r2SCAN run on monoclinic Ag3Sc3Mg2 in C2/m, #12 (remark: doubtful: the average over energy may be far from the value at the Fermi level itself, and can even change the other way) finished: D(E) averaged from about 0.4 eV below to about 0.4 eV above E_F = 0.758 states/eV per atom
HSE06 run on monoclinic Al4GaInSb2As4 in Cm, #8 finished: crystal density = 4.483 g cm⁻³, avg. NN distance r_NN = 2.505 Å, lattice parameter a = 21.70 Å, b = 4.179 Å, cell parameter along the c axis = 7.240 Å, angle β between the conventional lattice vectors a and c = 109.4 degrees
v2-sregTM run on La2Ni4AgGe3 in C222 finished: D(E) averaged from about 0.4 eV below to about 0.4 eV above E_F = 0.724 states/eV per atom
vdW-DF run on orthorhombic PbBa2F6 in Immm, #71 finished: calculated bandgap = 5.08 eV
LDA run on C6NH6Br3 in P21/m, neutral C vacancy (site 6 of 6), 32-atom cell, from the pure elements (remark: doubtful: it includes the strain energy of another functional's geometry) finished: energy of formation = 4.08 eV
r2SCAN run on tetragonal ReKO4 in I4_1/a, #88, neutral K-site vacancy (V_K), 24 atoms/cell finished: total spin moment per cell = 1 μ_B, largest atomic spin magnetic moment = 0.161 μ_B
PBEsol run on trigonal HfSc2N3 in P-3m1, #164, P on the N site (P_N) (next to 3 Hf and 3 Sc), sublattice concentration 1/12 finished: D(E) averaged from about 0.4 eV below to about 0.4 eV above E_F = 0.183 states/eV per atom
r2SCAN run on monoclinic ordered Cs3PSe2.5S0.5 in Cm, #8 finished: calculated bandgap = 2.32 eV